Computed values

bare Si(100), with buckled dimers (p(2×2)) versus amorphous Si3N4 with 4.3 NH2 and 4.3 NH per nm², initial uptake of BCl3 with no inhibitor, precursor at 10 Pa
functional: transition-state theory on rev-vdW-DF2//r2SCAN+rVV10 (no better than guessing on published processes)
remark: this method missed its lab check on sticking probabilities; first steps on ideal surfaces, not a film's selectivity; one patch of a glass that a learned potential made; the limits are for a further step that takes 1 s or no time; the slab has a lower form; this approach missed its lab check on selectivity; uptake on bare Si may be too high
lower limit of the log10 uptake rate ratio (bare Si/Si₃N₄) at 500 °C: -2.7
lower limit of the log10 uptake rate ratio (bare Si/Si₃N₄) at 600 °C: -4.2
upper bound on log₁₀[r_uptake(bare Si)/r_uptake(Si₃N₄)] at T = 500 °C: 0.0
upper bound on log₁₀[r_uptake(bare Si)/r_uptake(Si₃N₄)] at T = 600 °C: 0.0